First-principles data

Within B2GP-PLYP-D3(BJ)//ωB97X-D3(BJ), the gas-phase electron–Zn(SiCl₃)Cl collision process yielding the Zn(SiCl₃)⁺ fragment ion, a neutral Cl atom and 2 free electrons (remark: not checked against measurements) is found to have a thermochemical threshold E_th(0 K) of 11.63 eV.
a 5-layer stack of WS2 in AbA BaB CbC BaB AbA stacking (sites lettered from the bottom, anions in capitals) was studied in rev-vdW-DF2 (remark: not checked against measurements), where its lattice parameter fixed to that of the isolated monolayer equals 3.170 Å, its E_b per interface equals 22.71 meV Å⁻², its Δφ (electrostatic potential in vacuum, above minus below) equals 0.0 mV and its 2D sheet polarization normal to the plane (positive toward the top) equals 0.000 pC/m.
Within ωB97X-D3(BJ), gaseous MoCp(OMe)2⁻ (triplet, anion of: (cyclopentadienyl)dimethoxomolybdenum) is found to have a minimum Hirshfeld spin population on a single methoxide ligand of 0.10 and a maximum Hirshfeld α − β electron population of a single OMe ligand of 0.11.
Within r2SCAN, a defect pair of a Cl-for-O substitution and H at an interstitial site in sapphire (Al₂O₃) (charge +2, atom: O with 1 H at 0.99 Å and 3 Al at 1.86 to 2.10 Å, 1.0 Å from the defect) is found to have a ground-state Bader charge of O of -1.54 e and a change in O Bader charge relative to the perfect crystal of 0.13 e.
Within r2SCAN, an In atom (bonded to 5 O; to 6 O without the defect; 2.55 Å from the defect) at an O vacancy holding one H (charge -1; as H on metal; the missing O was bonded to 2 In, 1 Ga and 1 Zn; nearest metals Zn at 1.8 Å, Ga at 1.9 Å, In at 2.0 Å, In at 2.6 Å and In at 3.8 Å) in low-density non-crystalline InGaZnO₄ (mass density 5.24 g/cm³) (remark: such values missed their lab check, which had only other elements; a learned potential made the glass; it may ionize in a larger cell; metals trap two of the electrons, and in HSE06 such forms are almost never as stable as charge +1) is found to have a nuclear quadrupole interaction constant C_Q(¹¹⁵In) of -242 MHz and an electric field gradient asymmetry parameter of 0.46.
An O atom (neighbours In at 2.05 Å (which has 4 O), In at 2.05 Å (5 O), In at 2.07 Å (5 O)) in amorphous In-Ga-Zn-O (In:Ga:Zn = 10:1:1) (melt-quench model no. 3, without defects, 1 eV smearing, energy calibration from the experimental ZnO peak position) was studied in r²SCAN with half a core hole (remark: such values missed their lab check; a learned potential made the glass), where its O K-edge absorption onset at a cross section of 0.25 Mb equals 531.16 eV, its intensity-weighted mean energy of the O K-edge absorption (528–548 eV) equals 538.35 eV, its oxygen K-edge absorption peak energy (1st of 3 peaks) equals 532.6 eV, its energy of the 2nd of 3 peaks in the O K-edge XANES equals 535.5 eV and its O K-edge XANES peak position (peak 3 of 3) equals 538.8 eV.
Within r²SCAN+rVV10, the etch step (*O)2Si(CH3)2 + HF(g) → (*O)SiF(CH3)2 + *OH (HF breaking the Si-O back bond) on amorphous SiO₂ functionalized with Si-CH₃ at 4.1 groups per nm² (site: Si, initial bonds: O 1.64 Å, O 1.65 Å, C 1.84 Å, C 1.85 Å, bond broken: 1.65 Å, cell area: 1.45 nm²) (remark: one patch of a glass that a learned potential made; one site of one small amorphous model) is found to have a pre-reaction highest occupied energy level of the slab with respect to vacuum of -7.25 eV, an energy of the lowest unoccupied state of the initial slab, referenced to vacuum of -1.11 eV and a transition-state shift in the cell's outward dipole moment, referenced to the surface before the step of 0.13 e Å.
Within r²SCAN+rVV10, Zr(NMe2)4 adsorbed on Si(110), with one H on each top Si atom (coverage 0.80 per nm², intact) is found to have a total Bader charge summed over the adsorbate atoms, net of nuclear charge of 0.01 e and a shift in the local vacuum level above the surface upon adsorption of -0.13 eV.
Co at the (20-21)[1-210] symmetric tilt grain boundary in hcp Ru (substituting for Ru, 4.18 solute atoms per nm²) was studied in PBEsol + Landauer transport (remark: the same calculation in r2SCAN missed its lab check on pure metals' clean boundaries; what a magnetic solute adds depends strongly on the functional; the functionals differ on the solute's moment; may not be converged; its magnetic state is unsure), where its AR_↑ equals 1.13 fΩ m² and its spin-down resistance-area product equals 1.13 fΩ m².
Within RPBE//rev-vdW-DF2, C(ads) on CoSi₂(111) (Si termination, CO precoverage 3.6 nm⁻²) (supercell area of 1.12 nm²) (remark: the same calculation in rev-vdW-DF2 missed its lab check on clean surfaces; the surface itself rearranges) is found to have an adsorption energy penalty vs. the clean surface (positive = weaker binding) of 0.66 eV.
Within r²SCAN-D4//ωB97X-D3(BJ), gaseous MoCl2(CO) (name: carbonyldichloromolybdenum) (remark: the singlet is spin-contaminated, so the true gap may differ much; a ground state's spin is unsure) is found to have an electronic energy of the S = 0 state relative to the S = 2 state of 0.22 eV.
Within r²SCAN+rVV10//rev-vdW-DF2, the NBN adsorbate on Mo(110) (remark: the same calculation in rev-vdW-DF2 missed its lab check) is found to have an E_f [NH₃(g)/BH₃(g)/H₂(g) reference] of -3.12 eV.
Within harmonic transition-state theory on RPBE//rev-vdW-DF2, the reaction Rh(cyclo[CCH2CH2CHCHCH2CH2CH])(Cp)* → Rh(Cp)* + cyclo[CCH2CH2CHCHCH2CH2CH]* on Rh(211) (remark: the barrier may be far too high, as the path may not begin at the reactant's lowest pose; only an estimate, as no saddle converged) is found to have a log10(k_1/s⁻¹), forward step, T = 200 °C of -0.2, a log10(k_1/s⁻¹), forward step, T = 300 °C of 2.1, a log10(k_1/s⁻¹), forward step, T = 400 °C of 3.7 and a log10 of the reverse rate constant in s⁻¹ at 300 °C, per site at unit coverages of -1.7.
an ordinary bond between two Si atoms close to where nitrided SiO₂ meets the (001) face of silicon (1.2 Å into the Si from interface 1, total charge 0, reaction: Si-Si + HF → Si-F + H-Si) was studied in r2SCAN (remark: one path at one site in one model; not checked against measurements), where its forward reaction barrier equals 1.50 eV, its reverse activation energy equals 1.76 eV and its energy change of the reaction (products minus reactants) equals -0.27 eV.
inward N diffusion at Ir(111) (10.3 N/nm² adlayer (6/cell), weakest-bound atom, subsurface ≤ 2.15 Å deep → 2.15–4.3 Å deep, most stable site of each range, rest on the surface) was studied in r²SCAN+rVV10 on rescaled rev-vdW-DF2 geometries (remark: not checked against measurements), where its overall activation barrier E_a (not ZPE-corrected) equals 2.25 eV.
the gas-phase ligand-exchange reaction InF₃ + BH₃ → InHF₂ + BH₂F was studied in PW6B95-D3(BJ)//ωB97X-D3(BJ) (remark: not checked against measurements), where its reaction enthalpy ΔH_r (298 K) equals -139.0 kJ mol⁻¹.
dissociative ionization of gaseous AgO by electron impact to form Ag⁺ + O + 2 e⁻ was studied in ωB97M-V//ωB97X-D3(BJ) (remark: not checked against measurements), where its thermochemical threshold E_th(0 K) equals 9.36 eV.
In-O cleavage by aqueous acetic acid in an In(OH)₂(H₂O)-OIn(OH)₂(H₂O) cluster representing In₂O₃ (1 M etchant, 3 more waters treated explicitly, bond from the metal to the incoming group forms first) was studied in ωB97M-V/C-PCM//B3LYP-D4 (remark: this method missed its lab check; includes the metal's uptake of water; the metal may hold too few waters; forms with a further bridge, which can be much lower, were left out), where its ΔG_RC relative to isolated reactants (T = 25 °C) equals -63.7 kJ mol⁻¹, its free energy of the In–O bond-forming transition state TS1 relative to the isolated reactants at 25 °C equals -57.6 kJ mol⁻¹, its Gibbs energy with respect to the infinitely separated reactants of the intermediate with the bond intact and a new group other than water coordinated to the metal at 25 °C equals -80.2 kJ mol⁻¹, its Gibbs energy of the second transition state relative to the separated reactants (In-O forms and In-O breaks, 25 °C) equals -58.8 kJ/mol and its product-complex free energy at 25 °C, referenced to the free reactants equals -66.0 kJ mol⁻¹.
the gas-phase silylation MoCp(CO)2(NO) + SiH4 → Mo(SiH3)(CO)2(NO) + CpH was studied in ωB97X-D3(BJ), where its Δ‡S at 298 K and 1 bar (singlet PES, referenced to separated reactants) equals -157.7 J/(mol K) and its ΔE_ZPE (singlet TS minus separated reactants) equals 4.0 kJ mol⁻¹.
Within r²SCAN+rVV10//rev-vdW-DF2, the reaction Al(CH2CHCH2)(N(CH3)2)2* → Al(CH2CHCH2)(N(CH3)2)* + N(CH3)2* on Al/Ir-terminated IrAl(110) (remark: the same calculation in rev-vdW-DF2 missed its lab check) is found to have a barrier height from the adsorbed reactant to the transition state of 1.00 eV and a TS energy vs. gas-phase reactant of -2.92 eV.
H migration by the interstitial mechanism in Cu in Fm-3m (path: the lowest for long-range travel) was studied in PBEsol (remark: this method missed its lab check), where its lowest principal value of the elastic dipole difference, saddle point minus orientation-averaged ground state (positive = expansive) equals -0.5 eV, its intermediate principal value of the saddle-point elastic dipole tensor relative to the orientation-averaged ground state (positive = expansive) equals 2.2 eV and its highest principal value of the activation elastic dipole tensor (saddle point minus orientation-averaged ground state, positive for expansion) equals 2.2 eV.
Si₂H₆ on Ni-terminated δ-Ni₂Si(100), indexed with b < a < c was studied in optB88-vdW//rev-vdW-DF2 (remark: the same calculation in rev-vdW-DF2 missed its lab check), where its chemisorption or physisorption energy (negative if bound) equals -2.71 eV and its formation energy referenced to gas-phase SiH₄ and H₂ equals -2.58 eV.
Within HISS, Ti on Hf's site near the interface of amorphous HfO2 on amorphous SiO2 (0.4 Å into the amorphous HfO2 from interface 2, at a site bonded to 7 O) (remark: one site in one model; a metastable level in HSE06; not converged with the cell's size; the same calculation in HSE06 missed its lab check) is found to have a thermodynamic transition level ε(-1/-2) relative to the valence band maximum of amorphous HfO₂ of 5.18 eV.
Within HSE06-D3(BJ)//r²SCAN+rVV10, the reaction [C5H7O2]* + Ru(chd)(CO)3 → [C5H7O2]Ru(chd)(CO)2* + CO (Ru(chd)(CO)3 = tricarbonyl(1,3-cyclohexadiene)ruthenium) at a full inhibitor layer of acetylacetone (enol) (bound by Hacac + NH2* → C5H7O2* + NH3; 3.4 per nm²), less one molecule per cell, on amorphous Si₃N₄ with 4.3×10¹⁴ cm⁻² NH₂ and 4.3×10¹⁴ cm⁻² NH (surface cell area 1.16 nm²) (remark: not checked against measurements; a lower path may exist; from a constrained structure, not a true saddle; its edge-sharing tetrahedra may be unusually reactive; one patch of a glass that a learned potential made; the slab has a lower form) is found to have an apparent activation energy relative to the separated reactants of 1.24 eV and a transition-state energy relative to the adsorbed state of 2.01 eV.